First-principles data

Q: What does r2SCAN on r2SCAN+rVV10 geometries give for a surface Si atom (bonded to 3 Si, and to N of the adsorbate; 0.3 Å below the adsorbate-free surface's top heavy atom; one of 2 alike) beside intact adsorbed SiH2(NEt2)2 on adsorbate-free Si(100) with buckled Si-Si dimers in a p(2×2) arrangement (at a coverage of 0.42/nm²) (remark: partly dissociated, with a bond stretched by over 18%; at best metastable, as a reacted form is lower)?
A: The net Bader charge of the silicon atom in the ground state is 0.52 e, the Bader charge on Si in the core-hole state, including the charge of the hole is -0.45 e and the range of initial-state Si 2p3/2 core-level shifts among like atoms (max − min) is 0.05 eV.

Q: What does HSE06 give for Mg on Zn's site next to W on In's site in InGaZnO4 (space group P2/m) (Ga and Zn ordered in rows, charge +2, spin 1/2, on the In site with 6 O at a mean 2.19 Å, about C1 symmetry, nucleus: In with 6 O at 2.13 to 2.31 Å, 3.33 Å from the atom with the most spin) (remark: sensitive to the k-mesh; the isotropic part lacks core polarization)?
A: The isotropic hyperfine coupling constant a<sub>iso</sub> for ¹¹⁵In is 39.4 MHz and the b(¹¹⁵In) (A∥ = a + 2b) is 0.63 MHz.